According to r2SCAN meta-GGA, BaZnCd6 (P4/mmm) (+1% biaxial strain in the (110) plane) has an average DOS within approximately ±0.2 eV of the Fermi level of 0.457 states/eV per atom, an elastic strain energy of 0.841 meV per atom and an average in-plane stress (σxx + σyy)/2 (tensile > 0) of 0.555 GPa. At the HSEsol+SOC level, La3Cu2Sn4 (C2/m) shows an average DOS within approximately ±0.2 eV of the Fermi level of 0.305 states/eV per atom.